Simulation summary

When Ti2C (P-3m1) is calculated with OFR2, the heat of formation is -0.73 eV/atom.
When CoSiTa (#216) is calculated with PBEsol, the heat of formation is -0.69 eV/atom.
When TaSn4S8Se2 (P3m1) is calculated with HSE06 (remark: doubtful: it includes the strain energy of another functional's geometry), the heat of formation is -0.49 eV/atom.
When OPt<sub>3</sub>Zr (#221) is calculated with r2SCAN+rVV10, the heat of formation is -0.16 eV/atom.
When CaZrO3 (perovskite, Pnma) is measured, the formation enthalpy is -1766.9 kJ/mol (298.15 K). When CaZrO3 (I4/mcm) is calculated with PBEsol, the heat of formation is -3.33 eV/atom.
When Cu<sub>3</sub>La<sub>2</sub>O<sub>6</sub>Y (#12) is calculated with SevenNet-l3i5 (machine-learned potential), the heat of formation is -2.34 eV/atom.
We ran PBEsol on Ti3Mo (Cmcm) and found that its heat of formation is -0.04 eV/atom.
We ran r2SCAN on Y2PtZn (P4/mmm) and found that its heat of formation is -0.87 eV/atom.
When BeCd<sub>5</sub>S<sub>2</sub>Te<sub>4</sub> (#156) is calculated with LDA, the heat of formation is -0.43 eV/atom.
When Ag9Zn (Pmmm) is calculated with PET-MAD-S 1.6 (machine-learned potential), the heat of formation is 0.00 eV/atom.
When Sn6SSeTe4 (Cm) is calculated with LDA (remark: doubtful: it includes the strain energy of another functional's geometry), the heat of formation is -0.21 eV/atom.
When In3Al3As2Sb4 (P3m1) is calculated with LDA, the heat of formation is -0.15 eV/atom.
We ran AM05 on As<sub>4</sub>La<sub>5</sub>Sb (#139) (remark: doubtful: it includes the strain energy of another functional's geometry) and found that its heat of formation is -1.44 eV/atom.
When ScAsO3 (R3m) is calculated with PBEsol, the heat of formation is -2.43 eV/atom.
We ran rev-vdW-DF2 on Ag<sub>3</sub>As<sub>2</sub>Na<sub>3</sub> (#166) (remark: doubtful: it includes the strain energy of another functional's geometry) and found that its heat of formation is -0.26 eV/atom.
We ran r2SCAN-L on Hf<sub>2</sub>PdSb<sub>3</sub> (#115) and found that its heat of formation is -0.49 eV/atom.
When AsGaP<sub>2</sub>Sb<sub>2</sub> (#44) is calculated with WC, the heat of formation is 0.23 eV/atom.
When V2MoTe6 (P-1) is calculated with BEEF-vdW (remark: doubtful: it includes the strain energy of another functional's geometry), the heat of formation is -0.22 eV/atom.
When Co<sub>4</sub>Nb<sub>8</sub>Sb<sub>3</sub>Sn (#8) is calculated with PBEsol, the heat of formation is -0.13 eV/atom.
When Ag<sub>3</sub>Ca<sub>4</sub>Ni (#25) is calculated with PET-OMat-S (machine-learned potential), the heat of formation is -0.26 eV/atom.
We ran PBEsol on As<sub>3</sub>S<sub>4</sub>SbTe<sub>2</sub> (#8) and found that its heat of formation is 0.01 eV/atom.
When Ta3Pt3Cu4 (P3m1) is calculated with LDA (remark: doubtful: it includes the strain energy of another functional's geometry), the heat of formation is 0.04 eV/atom.
When CaSnCl6 (R-3) is calculated with r2SCAN, the heat of formation is -1.69 eV/atom.
We ran vdW-DF2 on LaCoPtSi2 (P4/nmm) and found that its heat of formation is -0.73 eV/atom.
We ran LDA on Cu<sub>2</sub>GaPd<sub>4</sub>Y (#166) (remark: doubtful: it includes the strain energy of another functional's geometry) and found that its heat of formation is -0.52 eV/atom.
We ran HSE06 on Nb5Se4 (I4/m) and found that its heat of formation is -0.85 eV/atom.
We ran SevenNet-l3i5 (machine-learned potential) on CoCuIrRh (#156) and found that its heat of formation is 0.01 eV/atom.
When AgAl<sub>3</sub>Ni<sub>2</sub> (#156) is calculated with MACE-MPA-0 (machine-learned potential), the heat of formation is -0.19 eV/atom.
We ran vdW-DF-C09 on Sr2TiO3F2 (P4/nmm) (remark: doubtful: it includes the strain energy of another functional's geometry) and found that its heat of formation is -3.75 eV/atom.
We ran PBEsol on NaReF6 (Fm-3m) and found that its heat of formation is -2.31 eV/atom.
When Fe<sub>3</sub>PdPt<sub>2</sub> (#156) is calculated with rMS-RPBEl (remark: doubtful: it includes the strain energy of another functional's geometry), the heat of formation is -0.10 eV/atom.
When GaNiZr (#189) is calculated with PBEsol, the heat of formation is -0.70 eV/atom.